Pd2CuAl3 (P-3m1); rSCAN; formation energy: -0.68 eV/atom
Cd4SnS5 (I4/mmm), under 1 GPa; MS0; density of states within about 0.2 eV of the Fermi level: 0.086 states/eV per atom
GeSi11 (P-4m2); GFN1-xTB (tight binding); volume: 22.2 Å³/atom
LiAlSn (F-43m), on the lattice of LiAlGe; PET-OMAD-S (machine-learned potential); longitudinal speed of sound in a polycrystal: 5.581 km/s; transverse speed of sound in a polycrystal: 2.623 km/s; elastic Debye temperature: 337.9 K
Co2Ni2AsP (Imma); vdW-DF2; formation energy: -0.18 eV/atom
Zr2PdIn (P4/mmm); SevenNet-l3i5 (machine-learned potential); lowest optical phonon at the zone centre (negative if imaginary): 60.51 cm⁻¹
ScAgZn2 (Fm-3m); SevenNet-l3i5 (machine-learned potential); formation energy: -0.30 eV/atom
NaSrCdBi (F-43m); LDA; lowest optical phonon at the zone centre (negative if imaginary): 57.58 cm⁻¹